{"compound": "single Pb adatom on monolayer MoTe2", "method": "PBEsol", "remark": "the same calculation in r2SCAN+rVV10 missed its lab check on metal adatoms", "E_ads (vs. isolated atom, negative = bound) [eV]": -1.200}
{"compound": "adsorbed Ti monomer on Cu(100) stretched biaxially by 1.5%", "method": "PBEsol", "remark": "the same calculation in r2SCAN+rVV10 missed its lab check on metal adatoms", "E_ads (vs. isolated atom, negative = bound) [eV]": -4.177}
{"compound": "isolated Ta(ads) on biaxially strained Rh(111) (ε = −3%, compressive)", "method": "r2SCAN+rVV10", "remark": "this method missed its lab check on metal adatoms; the slab's magnetism may be an artefact", "E_ads (vs. isolated atom, negative = bound) [eV]": -7.833}
{"compound": "a single Zr adatom on Re(0001)", "method": "RPBE", "remark": "the same calculation in r2SCAN+rVV10 missed its lab check on metal adatoms", "E_ads (vs. isolated atom, negative = bound) [eV]": -5.946}
{"compound": "isolated W adatom on W-doped Ta(110) (25% substitution in the first layer)", "method": "RPBE", "remark": "the same calculation in r2SCAN+rVV10 missed its lab check on metal adatoms; the added element's arrangement is assumed", "E_ads (vs. isolated atom, negative = bound) [eV]": -6.422}
{"compound": "single Co atom adsorbed on the Ru(0001) surface at 1/4 ML N coverage", "method": "RPBE", "remark": "the same calculation in r2SCAN+rVV10 missed its lab check on metal adatoms; the added element's arrangement is assumed", "E_ads (vs. isolated atom, negative = bound) [eV]": -3.172}
{"compound": "lone Fe ad-atom directly on InAs(110), with no layer in between", "method": "PBEsol", "remark": "the same calculation in r2SCAN+rVV10 missed its lab check on metal adatoms; the adatom is metastable, as it's lower once it enters or rearranges the surface; it lies within the top layers, so is no ordinary adatom; functionals disagree on its spin", "E_ads (vs. isolated atom, negative = bound) [eV]": -3.108}